Calculated properties

Compound	Space group	Case	Functional	Energy relative to the unstrained cell [meV/atom]	Mean in-plane stress, positive in tension [GPa]
Cd₅S₃Se₂	R3m, no. 160	(112̄0) biaxial strain, ε_∥ = -1.5%, ε_⊥ = 0	Stillinger-Weber (force field)	5.276	-2.229
Nb2WMo	P2/m	-3.6% biaxial strain in the (100) plane, other dimensions held	PET-OMat-S (machine-learned potential)	73.13	-21.11
Al2NP	R3m	+2.4% biaxial strain in the (0001) plane, other dimensions held	PET-OMat-S+D3(BJ) (machine-learned potential)	12.54	5.389
cesium hexabromoselenate	Fm3̄m, no. 225	(001) in-plane biaxial strain of -1%	PBEsol	0.423	-0.207